DFT results

Task: estimate the transition-state theory on optB88-vdW//r2SCAN+rVV10 (no better than guessing on published processes) result for the initial uptake of methylsilane with no inhibitor on bare Si(100), with buckled dimers (p(2×2)) versus amorphous Si2N2O with 1.7 NH2, 3.4 OH and 3.4 NH per nm² (precursor at 10 Pa) (remark: r2SCAN+rVV10 missed its lab check on sticking probabilities; first steps on ideal surfaces, not a film's selectivity; one patch of a glass that a learned potential made; the slab has a lower form; this approach missed its lab check on selectivity; uptake on bare Si may be too low).
Answer: log10 of the uptake-rate selectivity for bare Si over Si₂N₂O at 400 °C 8.2 and log10 of the uptake-rate selectivity for bare Si over Si₂N₂O at 500 °C 7.0